DFT results

DFT-r2SCAN run on Ni2ZnAl (Fm-3m) finished: phonon-limited resistivity at 300 K = 6.2 μΩ cm
DFT-PBEsol run on TiP-type HfAs finished: phonon-limited resistivity at 300 K = 31.2 μΩ cm